AM05 gives AgInSn₂ (P4/mmm, no. 123) (shear strain of +2.25% between the [100] and [001] directions) a calculated energy gap of 0.0 eV.